Simulation summary

formula  functional  result
P63/mmc ZrNi3(0001) on R-3m PdCoO2(0001)  r2SCAN+rVV10  interfacial work of separation 4.80 J/m^2; closest atomic contact across the interface 2.41 Å; ΔΦ (ZrNi3 relative to PdCoO2) 0.17 eV
YbHg (100) on a TaB (010) substrate  r2SCAN+rVV10  interfacial work of separation 3.12 J/m^2; closest atomic contact across the interface 2.79 Å; ΔΦ (YbHg relative to TaB) -0.36 eV